rev-vdW-DF2 predicts that Zn substituting for one Ta atom in the first layer of the Ta(110) surface (remark: this method missed its lab check on pure metals) has a substitution energy (Zn taken from solid Zn, Ta returned to solid Ta) of -0.30 eV and a segregation energy (from the like site 4.6 Å deep, negative if this site is favored) of -0.67 eV. RPBE gives the RhAl(110)/O-terminated α-quartz SiO₂(0001) coincidence interface with S substituted on Al sites (one solute atom per 1.25 nm², matched at 10:6 surface cells, rotated by 0°, SiO2 strained by 0.9% and -1.1%) (remark: the same calculation in r2SCAN missed its lab check; an idealized interface, with no sites tried inside the SiO2; the partner has distorted; a lower structure may exist; the conductor would break within itself first; the fracture surfaces are metastable; the bare oxygen-rich face may have a lower form) a Rice-Wang change in the work of separation per solute atom (negative if embrittling) (solute on the RhAl fracture surface) of -3.39 eV. r²SCAN on r²SCAN+rVV10 geometries gives a C atom (bonded to 3 H, and to 3 Cu of the surface) of intact adsorbed CH3 on bare Cu(111) (coverage 1.14 per nm²) a Bader charge of C (ground state) of -0.39 e, a Bader charge of C (with the core hole, counting its charge) of -1.20 e and an adsorbate's gain of Bader electrons with the core hole (which overstates the charge transfer) of 0.60. ωB97M-V//r²SCAN+rVV10 gives the ligand transfer F* + SiCl4 → Cl* + SiFCl3, which hands Cl to a top Ga atom (originally bonded to 3 F and 2 O; already with 1 Cl in place of as many F) on fluorinated β-Ga₂O₃(010) with 11.6 F/nm² (1.37 nm² cell) (remark: r2SCAN+rVV10 missed its lab check on barriers; a lower path may exist; the surface is metastable, as it has a lower form) an activation barrier (from the adsorbed state) of 1.43 eV, a transition-state energy (relative to the separated reactants) of 0.73 eV, a reverse barrier (from the adsorbed products) of 1.92 eV and an overall barrier (largest rise from any state to a later one, desorption included) of 1.43 eV.